Calculated properties

## johannsenite (CaMnSi2O6)
HSE06, on the structure from r2SCAN+U, of the electrons alone, at long wavelengths results
birefringence δ: 0.039
refr. index: 1.720
expt.: refractive index = 1.738 (johannsenite, at 589 nm, greatest principal value)